Simulation summary

LaHAt2 in P63/mmc
functional: PET-MAD-S 1.6+D3(BJ) (machine-learned potential)
atomic volume: 32.3 Å^3/atom

TiMg2O4 in C2/m, same cell size and shape as Mg2HfO4
functional: DFT (PBEsol)
frequency of the lowest Γ-point optical mode (negative values denote imaginary frequencies): -288.6 cm⁻¹
one-third of the trace of the high-frequency dielectric tensor: 4.318
static refractive index n(0) averaged over directions: 2.078
measured: unstrained TiMg2O4 (cubic, Fd-3m): refractive index = 1.959 (at 589 nm)

CuRu2Sc3 in Cmmm
functional: DFT (PBEsol)
electrical resistivity at 300 K: 9.8 uOhm cm

Si3C in P-3m1
functional: DFT-LDA
remark: without LO-TO splitting
highest optical phonon frequency at Γ: 740 cm⁻¹